DFT results

Crystal & Case & Functional & Theoretical electronic band gap of the surface [eV] \\
\hline
γ-calcium orthosilicate (010) & outermost layer half a plane of Ca, subsurface O & r²SCAN & 3.39 \\